Q: What does ωB97M-V/SMD//B3LYP-D4 give for the first transition state in the aqueous cleavage of the Si-P bond of SiH2(OH)-PH2 (a cluster model of phosphorus-doped silicon) by acid hydrolysis with H3O⁺ (3 further explicit waters, etchant at 1 mol/L, direct path with no adduct; at this point: H transfer)?
A: The Wiberg bond index of the Si–P bond to the leaving group is 0.85, the IAO atomic charge at the Si centre is 1.07 e and the leaving P atom charge (IAO) is 0.14 e.